Simulation summary

C [Fd-3m], Mg_C–H_i complex, charge +1, spin 1, about C3v symmetry, nucleus: C with 1 H at 1.01 Å and 3 C at 1.51 Å, 2.94 Å from the atom with the most spin | HSE06 | carbon-13 contact hyperfine coupling -8.47 MHz | ¹³C anisotropic hyperfine parameter b (A∥ = a + 2b) -0.46 MHz | local spin population from Voronoi analysis -0.005 electrons | net s-electron spin within the atom's projector augmented-wave sphere -0.002 electrons | p contribution to the site's PAW-sphere spin magnetisation -0.005 electrons
4H-SiC, B_C–Ge_Si complex, 4H polytype, charge 0, spin 1/2, on the hexagonal site of Si and the quasi-cubic site of C, about C1 symmetry, nucleus: C with 3 Si at 1.88 to 1.89 Å and 1 Ge at 1.99 Å, 3.16 Å from the atom with the most spin | HSE06 | carbon-13 contact hyperfine coupling 14.8 MHz | ¹³C anisotropic hyperfine parameter b (A∥ = a + 2b) 12.4 MHz | local spin population from Voronoi analysis 0.115 electrons | net s-electron spin within the atom's projector augmented-wave sphere 0.004 electrons | p contribution to the site's PAW-sphere spin magnetisation 0.068 electrons